First-principles data

K2CuAgHf2O6 (Amm2, no. 38) / rev-vdW-DF2 / theoretical smallest direct gap 2.246 eV